Task: estimate the HSEsol result for MgVBr₆ (space group R-3, #148) (+3% (0001) biaxial strain).
Answer: maximum spin magnetic moment on a single atom 1.216 Bohr magnetons